At the HSE06 level, monoclinic HfTi3O8 (space group P2/c, No. 13) shows a calculated band gap of 4.48 eV.
According to HSE06, orthorhombic CsLaCdTe3 (space group Cmcm, No. 63) has a calculated band gap of 2.46 eV.
According to HSE06+D3, KAl2(PO4)2F·4H2O (space group Pba2) has a calculated band gap of 7.08 eV.
At the r2SCAN level, tetragonal RbCu4Se3 (space group P4/mmm, No. 123) shows a calculated band gap of 0.00 eV.